Calculated properties

According to HSE06, the oxygen monovacancy in the near-interface region of nitrogen-incorporated SiO₂ on the 4H-SiC polar faces (in a-SiO₂ at a distance of 5.4 Å from interface 2, where the 4H-SiC (0001̄) C face meets nitrided SiO₂, at a position bonded to 2 Si) (remark: one site in one model; shallow levels aren't counted; a lower state of another sort isn't counted) has a most stable defect charge state at the valence-band edge of 4H-SiC of 2 e and a most stable charge state when EF lies at the CBM of 4H-SiC of 0.00 e.